DFT results

We ran r²SCAN+rVV10 on HgSe2 (Pa-3, no. 205) and found that its net moment is 0.00 μB per atom.
When Fe5MnB3 (C222, no. 21) is calculated with r2SCAN meta-GGA, the energy of formation is -0.23 eV per atom.
We ran r2SCAN meta-GGA on Co4Al (I4/m) and found that its bulk modulus is 183 GPa.
When Ga8Co5 (P4/mmm, no. 123) is calculated with r2SCAN meta-GGA, the lead of the best altermagnetic order over the best other is -2.7 meV per magnetic atom.
We ran r2SCAN meta-GGA on Li4SeO5 (C2/c) and found that its shear modulus is 43 GPa and its Young's modulus is 109 GPa.
We ran r2SCAN meta-GGA on HfSc2N (C2/m, no. 12) and found that its energy of formation is -1.08 eV per atom.
We ran revTPSS on Sm5Co7BH9 (P4/nmm) and found that its density is 7.48 g/cm³ and its states at Fermi level is 0.48 per eV per atom.
We ran r²SCAN+U on Fe8Zn3CaO16 (C2, no. 5) and found that its largest atomic moment is 3.99 μB and its lead of parallel spins over the best other order is -75 meV per magnetic atom.